First-principles data

| Compound | System | Theory | Remark | Offset of the highest occupied level from that of the polar Pca2_1 film, aligned at the anions [eV] | E_CBM − E_CBM(polar Pca21 film), aligned at the anions [eV] |
|---|---|---|---|---|---|
| HfO2, tetragonal, S.G. P42/nmc | epitaxially strained to the (011) plane of the polar phase at +2% biaxial strain, in its own lowest-energy orientation | HSE06 on r²SCAN+rVV10 geometries | not checked against measurements; the tetragonal cell is distorted, and is tetragonal only on average | -0.03 | -0.18 |